| Formula | Case | Functional | Remark | Decadic logarithm of the rate of uptake on adsorbate-free Ge normalised to that on SiO2 (lower bound, 500 °C) | Decadic logarithm of the rate of uptake on adsorbate-free Ge normalised to that on SiO2 (lower bound, 600 °C) | Upper limit of log10 selectivity (ratio of uptake rates) for bare Ge over SiO2 at 500 °C | Upper limit of log10 selectivity (ratio of uptake rates) for bare Ge over SiO2 at 600 °C |
|---|---|---|---|---|---|---|---|
| bare buckled-dimer Ge(100)-p(2×2) vs a-SiO2 (4.1 OH/nm²) | initial uptake of Ge2H6 with no inhibitor, precursor at 10 Pa | transition-state theory on rev-vdW-DF2//r2SCAN+rVV10 (no better than guessing on published processes) | this method missed its lab check on sticking probabilities; first steps on ideal surfaces, not a film's selectivity; one patch of a glass that a learned potential made; the limits are for a further step that takes 1 s or no time; the slab has a lower form; this approach missed its lab check on selectivity; uptake on bare Ge is rough | 6.3 | 4.4 | 7.4 | 6.6 |